Relaxed structures from a DFT study of Se on Si's site at the 90° Shockley partial in Si (Fd-3m)

They can include metastable forms and reference structures, such as a clean host or a free molecule. Learned potentials proposed many of the starting structures, and made any amorphous part.

The defect in the dipole's cell (SeSi575), relaxed in r2SCAN:
576
Lattice="18.8433 -18.9121 -0.0004 21.0148 18.9121 -0.0003 0 0 15.3992" pbc="T T T"
Si 23.084 -12.99 0.045
Si 18.671 -12.201 0.042
Si 25.257 -12.157 0.035
Si 11.929 -9.848 0.035
Si 18.638 -9.841 -0.002
Si 14.168 -9.048 0.002
Si 9.708 -5.785 0.05
Si 30.717 5.798 0.048
Si 28.503 9.864 0.033
Si 15.167 12.169 0.035
Si 21.757 12.218 0.039
Si 17.338 13.006 0.042
Si 23.972 13.004 0.05
Si 21.007 -16.149 0.107
Si 16.553 -15.347 0.097
Si 16.455 -12.987 0.052
Si 7.48 -6.651 0.053
Si 9.698 -3.369 0.071
Si 31.774 -2.885 0.127
Si 5.069 -2.744 0.113
Si 35.355 2.762 0.112
Si 8.65 2.899 0.128
Si 30.726 3.382 0.068
Si 4.34 3.57 0.104
Si 32.948 6.666 0.054
Si 17.239 15.359 0.104
Si 23.872 15.364 0.097
Si 19.414 16.17 0.104
Si 37.941 -0.387 0.198
Si 2.481 0.405 0.2
Si 4.739 -0.389 0.265
Si 35.683 0.407 0.265
Si 31.331 -0.606 0.533
Si 9.092 0.621 0.535
Si 29.06 -0.616 1.422
Si 11.362 0.626 1.424
Si 15.744 -0.401 1.687
Si 22.412 -0.387 1.747
Si 18.003 0.389 1.748
Si 24.673 0.404 1.684
Si 26.369 -5.923 1.839
Si 26.43 -3.585 1.798
Si 13.148 -3.476 1.823
Si 19.897 -3.543 1.822
Si 28.645 -2.898 1.781
Si 15.447 -2.745 1.816
Si 22.132 -2.735 1.811
Si 18.286 2.735 1.809
Si 24.974 2.748 1.812
Si 11.78 2.908 1.782
Si 20.52 3.539 1.818
Si 27.272 3.483 1.821
Si 13.996 3.592 1.799
Si 14.058 5.931 1.838
Si 22.992 8.983 1.75
Si 15.293 -9.838 1.931
Si 21.947 -9.843 1.916
Si 28.522 -9.798 1.861
Si 17.525 -9.055 1.918
Si 24.143 -9.036 1.904
Si 30.738 -6.787 1.857
Si 17.557 -6.693 1.874
Si 24.163 -6.692 1.862
Si 13.084 -5.855 1.88
Si 19.79 -5.901 1.864
Si 20.634 5.896 1.857
Si 27.341 5.863 1.876
Si 16.266 6.699 1.86
Si 22.871 6.66 1.865
Si 9.689 6.798 1.858
Si 16.279 9.044 1.904
Si 11.906 9.809 1.861
Si 18.471 9.865 1.892
Si 25.156 9.858 1.933
Si 17.693 -16.14 2.03
Si 19.891 -15.348 2.023
Si 13.09 -13.015 1.985
Si 19.786 -12.992 1.973
Si 15.317 -12.208 1.971
Si 21.984 -12.197 1.964
Si 10.815 -9.023 1.961
Si 10.827 -6.619 1.963
Si 32.916 -5.979 1.965
Si 6.325 -5.88 1.985
Si 32.855 -3.648 2.04
Si 6.248 -3.508 2.025
Si 34.983 -2.755 2.039
Si 8.469 -2.645 2.032
Si 31.957 2.66 2.03
Si 5.439 2.772 2.039
Si 34.177 3.525 2.024
Si 7.569 3.662 2.041
Si 7.51 5.993 1.967
Si 29.597 6.632 1.961
Si 29.613 9.036 1.96
Si 18.435 12.215 1.963
Si 25.114 12.227 1.968
Si 20.628 13.016 1.957
Si 20.532 15.371 2.023
Si 22.732 16.154 2.03
Si 1.409 -0.397 2.118
Si 39.014 0.412 2.117
Si 34.617 -0.408 2.213
Si 5.807 0.425 2.213
Si 8.087 -0.309 2.395
Si 32.336 0.322 2.393
Si 12.374 -0.309 3.417
Si 28.044 0.315 3.417
Si 25.75 -0.395 3.586
Si 14.666 0.399 3.587
Si 29.648 -3.746 3.732
Si 16.549 -3.542 3.747
Si 23.199 -3.529 3.739
Si 18.809 -2.753 3.743
Si 25.421 -2.739 3.715
Si 12.024 -2.65 3.74
Si 19.082 -0.404 3.678
Si 21.334 0.407 3.678
Si 14.999 2.739 3.715
Si 28.397 2.656 3.737
Si 21.61 2.758 3.741
Si 17.218 3.527 3.738
Si 23.872 3.543 3.744
Si 10.777 3.757 3.732
Si 18.638 -9.842 3.848
Si 25.226 -9.823 3.834
Si 20.852 -9.048 3.836
Si 27.423 -9.049 3.788
Si 14.197 -6.668 3.809
Si 20.883 -6.69 3.793
Si 27.425 -6.728 3.768
Si 29.644 -6.051 3.77
Si 16.45 -5.904 3.794
Si 23.097 -5.886 3.782
Si 17.322 5.885 3.781
Si 23.983 5.9 3.789
Si 10.784 6.062 3.77
Si 13.004 6.739 3.768
Si 19.545 6.666 3.79
Si 26.232 6.676 3.807
Si 19.415 8.994 3.833
Si 13.005 9.059 3.788
Si 15.202 9.837 3.834
Se 21.789 9.855 3.845
Si 16.553 -15.347 3.947
Si 16.455 -12.988 3.901
Si 23.084 -12.99 3.895
Si 18.671 -12.201 3.892
Si 25.257 -12.157 3.885
Si 11.93 -9.847 3.885
Si 14.168 -9.048 3.852
Si 7.476 -6.652 3.905
Si 9.707 -5.785 3.9
Si 9.697 -3.37 3.92
Si 30.726 3.382 3.918
Si 30.718 5.798 3.898
Si 32.948 6.666 3.904
Si 26.268 9.057 3.851
Si 28.501 9.862 3.885
Si 15.167 12.171 3.886
Si 21.752 12.414 3.911
Si 17.338 13.008 3.897
Si 24 13.015 3.905
Si 23.873 15.372 3.949
Si 21.007 -16.15 3.957
Si 31.775 -2.885 3.978
Si 5.075 -2.74 3.964
Si 37.943 -0.389 4.05
Si 2.481 0.405 4.05
Si 35.356 2.76 3.962
Si 8.65 2.898 3.978
Si 4.34 3.569 3.954
Si 17.238 15.36 3.955
Si 19.415 16.165 3.959
Si 4.741 -0.386 4.116
Si 35.684 0.405 4.115
Si 31.331 -0.606 4.383
Si 9.093 0.62 4.384
Si 29.06 -0.616 5.272
Si 11.363 0.627 5.273
Si 15.744 -0.402 5.535
Si 24.674 0.405 5.536
Si 26.43 -3.585 5.648
Si 28.645 -2.898 5.631
Si 22.411 -0.386 5.596
Si 18.004 0.39 5.596
Si 11.78 2.909 5.631
Si 13.996 3.593 5.647
Si 28.522 -9.797 5.711
Si 30.738 -6.787 5.707
Si 17.558 -6.692 5.724
Si 24.163 -6.692 5.711
Si 13.084 -5.855 5.729
Si 19.79 -5.901 5.713
Si 26.369 -5.923 5.689
Si 13.148 -3.476 5.673
Si 19.897 -3.542 5.672
Si 15.447 -2.745 5.666
Si 22.133 -2.734 5.66
Si 18.287 2.737 5.66
Si 24.974 2.749 5.663
Si 20.521 3.541 5.671
Si 27.273 3.483 5.67
Si 14.059 5.932 5.688
Si 20.632 5.899 5.715
Si 27.341 5.864 5.728
Si 16.266 6.701 5.711
Si 22.864 6.677 5.715
Si 9.69 6.798 5.707
Si 11.906 9.809 5.711
Si 13.09 -13.015 5.835
Si 19.786 -12.992 5.823
Si 15.317 -12.208 5.82
Si 21.984 -12.197 5.813
Si 15.293 -9.838 5.781
Si 21.947 -9.843 5.766
Si 17.525 -9.055 5.768
Si 10.816 -9.023 5.812
Si 24.143 -9.036 5.754
Si 10.828 -6.619 5.813
Si 32.916 -5.979 5.817
Si 6.328 -5.878 5.838
Si 7.51 5.993 5.816
Si 29.597 6.632 5.81
Si 16.28 9.045 5.753
Si 29.613 9.036 5.812
Si 18.473 9.866 5.787
Si 25.157 9.864 5.776
Si 18.435 12.218 5.818
Si 25.117 12.23 5.827
Si 17.693 -16.139 5.88
Si 19.891 -15.347 5.873
Si 32.855 -3.647 5.891
Si 6.249 -3.506 5.876
Si 34.984 -2.754 5.891
Si 8.47 -2.645 5.882
Si 31.957 2.66 5.879
Si 5.44 2.772 5.89
Si 34.177 3.526 5.873
Si 7.57 3.662 5.89
Si 22.981 9.007 5.911
Si 20.622 13.03 5.856
Si 20.528 15.381 5.884
Si 22.731 16.156 5.884
Si 1.408 -0.395 5.97
Si 39.013 0.413 5.97
Si 34.618 -0.407 6.064
Si 5.808 0.425 6.065
Si 8.088 -0.308 6.244
Si 32.336 0.323 6.242
Si 12.378 -0.305 7.268
Si 28.045 0.316 7.266
Si 25.751 -0.395 7.436
Si 14.671 0.403 7.436
Si 19.081 -0.403 7.527
Si 21.335 0.407 7.527
Si 27.423 -9.049 7.638
Si 20.883 -6.689 7.643
Si 27.425 -6.729 7.617
Si 29.644 -6.051 7.62
Si 16.451 -5.904 7.644
Si 23.098 -5.885 7.631
Si 29.649 -3.746 7.582
Si 16.55 -3.542 7.596
Si 23.2 -3.528 7.588
Si 18.809 -2.753 7.593
Si 25.422 -2.738 7.564
Si 12.028 -2.646 7.59
Si 15.002 2.746 7.564
Si 28.396 2.658 7.587
Si 21.609 2.755 7.592
Si 17.224 3.535 7.587
Si 23.867 3.543 7.594
Si 10.777 3.757 7.582
Si 17.327 5.892 7.632
Si 23.974 5.912 7.644
Si 10.783 6.063 7.62
Si 13.003 6.739 7.617
Si 19.54 6.696 7.643
Si 13.003 9.059 7.638
Si 23.084 -12.99 7.745
Si 18.671 -12.201 7.742
Si 25.257 -12.157 7.735
Si 11.93 -9.847 7.736
Si 18.639 -9.841 7.697
Si 25.226 -9.823 7.684
Si 14.168 -9.048 7.701
Si 20.853 -9.047 7.685
Si 14.197 -6.668 7.659
Si 9.709 -5.784 7.75
Si 30.717 5.798 7.748
Si 26.226 6.681 7.654
Si 19.569 9.055 7.694
Si 26.261 9.06 7.705
Si 15.198 9.837 7.687
Si 21.772 9.867 7.718
Si 28.502 9.864 7.736
Si 15.167 12.17 7.737
Si 21.007 -16.149 7.807
Si 16.553 -15.346 7.797
Si 16.455 -12.987 7.751
Si 7.481 -6.65 7.758
Si 9.699 -3.368 7.77
Si 31.774 -2.884 7.828
Si 5.069 -2.743 7.814
Si 35.355 2.763 7.812
Si 8.65 2.899 7.828
Si 30.726 3.383 7.768
Si 4.341 3.57 7.804
Si 32.948 6.666 7.754
Si 21.755 12.224 7.753
Si 17.338 13.008 7.75
Si 23.972 13.007 7.756
Si 17.239 15.361 7.807
Si 23.872 15.366 7.801
Si 19.412 16.178 7.817
Si 37.939 -0.381 7.904
Si 2.481 0.406 7.9
Si 4.739 -0.388 7.965
Si 35.682 0.409 7.966
Si 31.331 -0.606 8.233
Si 9.093 0.621 8.235
Si 29.06 -0.616 9.121
Si 11.363 0.627 9.123
Si 15.745 -0.399 9.386
Si 22.413 -0.385 9.446
Si 18.006 0.392 9.447
Si 24.675 0.406 9.385
Si 26.369 -5.924 9.538
Si 26.43 -3.586 9.497
Si 13.149 -3.475 9.523
Si 19.898 -3.542 9.521
Si 28.645 -2.898 9.481
Si 15.449 -2.743 9.515
Si 22.134 -2.735 9.51
Si 18.288 2.74 9.509
Si 24.974 2.751 9.513
Si 11.78 2.909 9.481
Si 20.522 3.548 9.519
Si 27.272 3.485 9.519
Si 13.995 3.593 9.497
Si 14.057 5.932 9.538
Si 15.295 -9.837 9.631
Si 21.947 -9.842 9.616
Si 28.521 -9.798 9.561
Si 17.526 -9.055 9.617
Si 24.143 -9.036 9.604
Si 30.737 -6.787 9.557
Si 17.559 -6.692 9.573
Si 24.163 -6.692 9.561
Si 13.085 -5.854 9.58
Si 19.791 -5.9 9.563
Si 20.633 5.907 9.563
Si 27.338 5.867 9.577
Si 16.263 6.701 9.561
Si 22.863 6.703 9.569
Si 9.689 6.798 9.557
Si 16.281 9.046 9.605
Si 22.904 9.065 9.618
Si 11.905 9.809 9.561
Si 18.476 9.856 9.62
Si 25.132 9.855 9.629
Si 17.693 -16.136 9.731
Si 19.892 -15.346 9.723
Si 13.09 -13.014 9.685
Si 19.787 -12.991 9.673
Si 15.317 -12.208 9.67
Si 21.985 -12.196 9.663
Si 10.816 -9.023 9.662
Si 10.829 -6.619 9.663
Si 32.915 -5.98 9.667
Si 6.322 -5.88 9.686
Si 32.855 -3.648 9.741
Si 6.248 -3.508 9.725
Si 34.983 -2.754 9.741
Si 8.469 -2.645 9.732
Si 31.956 2.661 9.729
Si 5.44 2.771 9.739
Si 34.177 3.527 9.724
Si 7.569 3.662 9.741
Si 7.51 5.993 9.666
Si 29.596 6.632 9.66
Si 29.613 9.036 9.662
Si 18.441 12.211 9.664
Si 25.11 12.225 9.674
Si 20.636 13.012 9.682
Si 20.531 15.368 9.728
Si 22.73 16.157 9.733
Si 1.409 -0.395 9.819
Si 39.015 0.417 9.82
Si 34.616 -0.407 9.915
Si 5.807 0.424 9.914
Si 8.088 -0.308 10.094
Si 32.335 0.324 10.093
Si 12.376 -0.306 11.117
Si 28.045 0.316 11.116
Si 25.752 -0.398 11.284
Si 14.67 0.403 11.286
Si 29.648 -3.746 11.432
Si 16.551 -3.54 11.446
Si 23.2 -3.53 11.438
Si 18.812 -2.752 11.442
Si 25.422 -2.741 11.413
Si 12.026 -2.647 11.44
Si 19.082 -0.401 11.378
Si 21.337 0.408 11.377
Si 15.001 2.746 11.414
Si 28.396 2.658 11.437
Si 21.61 2.76 11.441
Si 17.223 3.536 11.438
Si 23.87 3.549 11.443
Si 10.777 3.757 11.432
Si 18.638 -9.841 11.547
Si 25.226 -9.823 11.533
Si 20.853 -9.048 11.536
Si 27.422 -9.049 11.487
Si 14.199 -6.667 11.508
Si 20.883 -6.69 11.493
Si 27.424 -6.729 11.468
Si 29.643 -6.051 11.469
Si 16.452 -5.903 11.494
Si 23.098 -5.886 11.481
Si 17.327 5.893 11.48
Si 23.971 5.912 11.49
Si 10.783 6.062 11.47
Si 13.002 6.739 11.467
Si 19.54 6.699 11.491
Si 26.225 6.68 11.506
Si 13.002 9.059 11.488
Si 19.573 9.057 11.534
Si 15.199 9.836 11.533
Si 21.785 9.856 11.544
Si 16.553 -15.345 11.647
Si 16.455 -12.986 11.601
Si 23.084 -12.99 11.595
Si 18.671 -12.201 11.592
Si 25.257 -12.157 11.585
Si 11.932 -9.847 11.585
Si 14.171 -9.047 11.551
Si 7.476 -6.652 11.605
Si 9.707 -5.785 11.6
Si 9.698 -3.369 11.62
Si 30.726 3.383 11.618
Si 30.717 5.799 11.597
Si 32.948 6.667 11.603
Si 26.257 9.062 11.55
Si 28.496 9.862 11.584
Si 15.169 12.169 11.585
Si 21.756 12.216 11.595
Si 17.34 13.005 11.596
Si 23.969 13.005 11.603
Si 23.871 15.364 11.648
Si 21.007 -16.149 11.656
Si 31.773 -2.884 11.678
Si 5.068 -2.744 11.663
Si 2.481 0.406 11.75
Si 35.356 2.762 11.662
Si 8.65 2.898 11.678
Si 4.341 3.57 11.654
Si 17.239 15.357 11.655
Si 19.415 16.167 11.659
Si 4.739 -0.388 11.815
Si 37.942 -0.387 11.75
Si 35.684 0.406 11.815
Si 31.33 -0.606 12.083
Si 9.092 0.62 12.084
Si 29.059 -0.616 12.971
Si 11.363 0.627 12.973
Si 15.745 -0.4 13.236
Si 24.677 0.403 13.233
Si 26.43 -3.585 13.347
Si 28.644 -2.898 13.331
Si 22.413 -0.386 13.296
Si 18.006 0.391 13.297
Si 11.779 2.909 13.331
Si 13.995 3.593 13.348
Si 28.52 -9.798 13.41
Si 30.737 -6.787 13.406
Si 17.559 -6.692 13.424
Si 24.163 -6.692 13.411
Si 13.085 -5.855 13.429
Si 19.791 -5.901 13.413
Si 26.369 -5.924 13.388
Si 13.149 -3.475 13.372
Si 19.898 -3.542 13.372
Si 15.448 -2.744 13.365
Si 22.134 -2.735 13.359
Si 18.288 2.739 13.359
Si 24.975 2.745 13.358
Si 20.522 3.547 13.37
Si 27.273 3.484 13.37
Si 14.057 5.932 13.388
Si 20.633 5.905 13.409
Si 27.339 5.865 13.426
Si 16.263 6.701 13.41
Si 22.863 6.7 13.422
Si 9.689 6.798 13.407
Si 11.904 9.808 13.41
Si 13.09 -13.014 13.534
Si 19.787 -12.992 13.523
Si 15.317 -12.208 13.52
Si 21.984 -12.197 13.513
Si 15.294 -9.837 13.481
Si 21.947 -9.843 13.466
Si 17.526 -9.054 13.467
Si 10.816 -9.024 13.51
Si 24.143 -9.036 13.454
Si 10.828 -6.62 13.512
Si 32.916 -5.981 13.515
Si 6.321 -5.88 13.535
Si 7.51 5.993 13.516
Si 29.596 6.631 13.51
Si 16.281 9.045 13.451
Si 29.613 9.036 13.508
Si 22.905 9.063 13.459
Si 18.476 9.855 13.46
Si 25.131 9.854 13.48
Si 18.441 12.209 13.514
Si 25.11 12.224 13.519
Si 20.637 13.008 13.522
Si 17.693 -16.138 13.58
Si 19.891 -15.347 13.573
Si 32.855 -3.649 13.589
Si 6.247 -3.509 13.574
Si 34.983 -2.755 13.588
Si 8.469 -2.646 13.582
Si 31.956 2.661 13.579
Si 5.439 2.771 13.589
Si 34.177 3.526 13.572
Si 7.569 3.662 13.59
Si 20.532 15.364 13.574
Si 22.73 16.156 13.58
Si 1.409 -0.396 13.668
Si 39.015 0.415 13.667
Si 34.617 -0.408 13.763
Si 5.807 0.424 13.764
Si 8.088 -0.308 13.944
Si 32.336 0.323 13.942
Si 12.377 -0.305 14.968
Si 28.045 0.315 14.966
Si 25.751 -0.396 15.135
Si 14.67 0.403 15.136
Si 19.08 -0.404 15.229
Si 21.335 0.405 15.227
Si 27.423 -9.049 15.338
Si 20.883 -6.69 15.343
Si 27.424 -6.729 15.318
Si 29.643 -6.051 15.319
Si 16.45 -5.904 15.343
Si 23.097 -5.885 15.331
Si 29.648 -3.746 15.281
Si 16.549 -3.543 15.297
Si 23.2 -3.528 15.289
Si 18.809 -2.754 15.293
Si 25.422 -2.739 15.264
Si 12.027 -2.646 15.289
Si 15.001 2.746 15.264
Si 28.397 2.657 15.287
Si 21.61 2.752 15.288
Si 17.224 3.535 15.288
Si 23.87 3.534 15.288
Si 10.777 3.757 15.282
Si 17.327 5.891 15.328
Si 23.979 5.899 15.331
Si 10.783 6.062 15.32
Si 13.003 6.738 15.318
Si 19.541 6.695 15.339
Si 13.002 9.058 15.337
Si 25.226 -9.823 15.384
Si 20.853 -9.048 15.386
Si 14.196 -6.669 15.359
Si 26.227 6.678 15.358
Si 19.57 9.054 15.376
Si 26.262 9.058 15.395
Si 15.197 9.835 15.38
Si 21.775 9.861 15.37
